## TaP (P-6m2)
PBEsol results
near-Fermi-level density of states (DOS, window half-width ≈ 0.2 eV): 0.153 states/eV per atom

## ordered ScSbSe0.5S0.5Te2 (Imm2, #44), in the unit cell of Ga2Sb2SeSTe4
PBE results
remark: doubtful
near-Fermi-level density of states (DOS, window half-width ≈ 0.2 eV): 0.453 states/eV per atom

## WMo2AlN4 (Cm, #8), (001) biaxial strain, ε = +1.5%
LDA results
near-Fermi-level density of states (DOS, window half-width ≈ 0.2 eV): 0.373 states/eV per atom

## ThNi2P2 (P4/nmm, #129), (100) biaxial strain, ε = +1.5%
r2SCAN+rVV10 results
near-Fermi-level density of states (DOS, window half-width ≈ 0.2 eV): 0.416 states/eV per atom

## Sc2PBr (P4/mmm, #123), pressurized to 4 GPa
PBE results
near-Fermi-level density of states (DOS, window half-width ≈ 0.2 eV): 1.167 states/eV per atom
average vF: 2.703 10⁵ m/s

## PbGe2C (P3m1, #156)
rev-vdW-DF2 results
near-Fermi-level density of states (DOS, window half-width ≈ 0.2 eV): 0.458 states/eV per atom
average vF: 5.540 10⁵ m/s

## GaBAsSb (Immm, #71)
PW91 results
near-Fermi-level density of states (DOS, window half-width ≈ 0.2 eV): 0.444 states/eV per atom
average vF: 9.136 10⁵ m/s

## PtPd2 (I4/mmm, #139)
rev-vdW-DF2 results
near-Fermi-level density of states (DOS, window half-width ≈ 0.2 eV): 2.082 states/eV per atom

## KLiWCl6 (F-43m, #216)
WC results
near-Fermi-level density of states (DOS, window half-width ≈ 0.2 eV): 0.969 states/eV per atom

## ReSTe (R3m, #160)
LDA results
near-Fermi-level density of states (DOS, window half-width ≈ 0.2 eV): 0.774 states/eV per atom
average vF: 3.062 10⁵ m/s

## Ni2Cu2Al (I4/mmm, #139)
PBE results
near-Fermi-level density of states (DOS, window half-width ≈ 0.2 eV): 0.465 states/eV per atom

## ordered Sr0.5Ca0.5WSe3 (P4/mmm, #123)
PBEsol results
remark: doubtful
near-Fermi-level density of states (DOS, window half-width ≈ 0.2 eV): 0.402 states/eV per atom

## NaSmS2 (P4/mmm, #123)
PBE results
near-Fermi-level density of states (DOS, window half-width ≈ 0.2 eV): 1.649 states/eV per atom
average vF: 0.806 10⁵ m/s
spin polarisation in the vicinity of the Fermi level: 99.58 %
largest local spin magnetic moment μ_spin: 5.169 μ_B

## InB3N4 (Imm2, #44), pressurized to 3 GPa
r2SCAN+rVV10 results
near-Fermi-level density of states (DOS, window half-width ≈ 0.2 eV): 0.036 states/eV per atom

## NbS2 (P-3m1, #164), (0001) biaxial strain, ε = +3%
LDA results
near-Fermi-level density of states (DOS, window half-width ≈ 0.2 eV): 0.668 states/eV per atom
average vF: 4.163 10⁵ m/s

## TiSnS2Se2, sheet
PBE results
near-Fermi-level density of states (DOS, window half-width ≈ 0.2 eV): 0.208 states/eV per atom